Simulation summary

## MgCdZn2S4 in I-42m, +2.25% biaxial strain in the (001) plane
SCAN+rVV10 results
calculated minimum vertical band gap: 2.361 eV

## ordered RbAl₀.₅Ga₀.₅S₂ in C2, No. 5
GGA-PBEsol results
lattice parameter a: 12.20 angstrom
b lattice parameter: 6.992 angstrom
unit-cell parameter c: 5.868 angstrom
theoretical density: 2.626 g/cm³
mean nearest-neighbour distance: 2.532 angstrom

## BaMnFeP2O8 in R3
CHGNet 0.3.0 (machine-learned potential) results
remark: not the ground state
lowest zone-centre optic mode frequency (negative when imaginary): 61.76 1/cm

## ordered Cd₀.₇₅Hg₀.₂₅Se₀.₂₅Te₀.₇₅ in P3m1, No. 156
MVS results
harmonic average of the effective mass of holes over crystal directions: 0.335 m_0